reaction Ru(dmbd)(CO)3(g) + 15/2 O2(g) → Ru(s) + 9 CO2(g) + 5 H2(g), dmbd: 2,3-dimethylbutadiene | RPBE//rev-vdW-DF2 (remark: this method missed its lab check, putting depositions too far uphill) | ΔE_el for the reaction: -29.44 eV | thermodynamic driving force as ΔG of reaction at 200 °C, each gas at 1 bar: -32.92 eV | thermodynamic driving force as ΔG of reaction at 300 °C, each gas at 1 bar: -33.50 eV | thermodynamic driving force as ΔG of reaction at 400 °C, each gas at 1 bar: -34.09 eV
reaction Rh(MeCp)(chd)(g) + 5/4 HCHO(g) → Rh(s) + 2 C6H6(g) + 5/4 CO(g) + 11/4 H2(g), chd: 1,3-cyclohexadiene | RPBE//rev-vdW-DF2 (remark: this method missed its lab check, putting depositions too far uphill) | ΔE_el for the reaction: -0.16 eV | thermodynamic driving force as ΔG of reaction at 200 °C, each gas at 1 bar: -2.99 eV | thermodynamic driving force as ΔG of reaction at 300 °C, each gas at 1 bar: -3.46 eV | thermodynamic driving force as ΔG of reaction at 400 °C, each gas at 1 bar: -3.94 eV